When a sheet of Hf3NbS8 is calculated with GGA-PBE (remark: doubtful: the cell and its end members may not have kept one structure), the energy of mixing from HfS2 and NbS2 as such sheets is 41.95 meV/atom.

When a two-dimensional crystal of HfNbS4 is calculated with GGA-PBEsol (remark: doubtful: it includes the strain energy of another functional's geometry), the energy of mixing from HfS2 and NbS2 as such sheets is 50.18 meV/atom.